{"formula": "H diffusion along the bcc W Σ5[001](310) STGB", "xc": "GGA-PBEsol", "remark": "the same calculation in r2SCAN missed its lab check", "E_seg relative to the most stable bulk W site (negative = bound) [eV]": -1.08}